DFT results

Task: estimate the r2SCAN result for AlLa₂O₆Sc in #187.
Answer: unit-cell edge length a 3.742 Å, length of lattice vector c 11.81 Å, density ρ 5.166 g cm⁻³ and mean nearest-neighbour (NN) spacing 2.050 Å

Q: What does PBE+U give for NaFe11O17 in Cm?
A: The unit-cell edge length a is 10.41 Å, the b-axis length is 6.006 Å, the length of lattice vector c is 12.46 Å and the interaxial angle β in the conventional cell is 106.0 °.